DFT results

- TiN(111) whose next N layer is entirely O, with one O in three carrying H, and with the surface product of O-H* + WCl<sub>5</sub> → O-WCl<sub>4</sub>* + HCl, H2 adsorbed, 10 Pa gas pressure, 0.93 nm² cell: transition-state theory on r2SCAN+rVV10 (remark: not checked against measurements; the precursor's own reaction is doubtful) log₁₀ of the equilibrium fractional surface coverage of the undissociated molecule at 250 °C, reactions excluded -10.4
- clean copper (111) surface, reaction Ru(dmpd)2 → Ru(dmpd)* + dmpd* (Ru(dmpd)2 = bis(2,4-dimethylpentadienyl)ruthenium), 10 Pa gas pressure, 1.48 nm² cell: transition-state theory on rev-vdW-DF2//r2SCAN+rVV10 (remark: this method missed its lab check on sticking probabilities; from a constrained structure, not a true saddle; with estimated vibrations) base-10 logarithm of the unimolecular rate constant from the adsorbed state in s⁻¹ at 250 °C -3.3